Calculated properties

hybrid DFT (HSE06) run on w-aluminum nitride, Pd_Al defect, charge +2, spin 1/2, about Cs symmetry, nucleus: Al with 4 N at 1.86 to 1.95 Å, 3.21 Å from the atom with the most spin, mean of 2 alike (remark: the isotropic part lacks core polarization) finished: isotropic ²⁷Al HFCC = 7.33 MHz, ²⁷Al anisotropic hyperfine constant b (A∥ = a + 2b) = 1.06 MHz
DD-PBE0 on HSE06 geometries run on alpha-aluminum oxide, Oᵢ–La_Al complex, charge -1, spin 1/2, about C1 symmetry, nucleus: Al with 6 O at 1.82 to 2.18 Å, 1.85 Å from the atom with the most spin (remark: this charge is never the stable one; the isotropic part lacks core polarization) finished: isotropic ²⁷Al HFCC = -12.6 MHz, ²⁷Al anisotropic hyperfine constant b (A∥ = a + 2b) = 0.81 MHz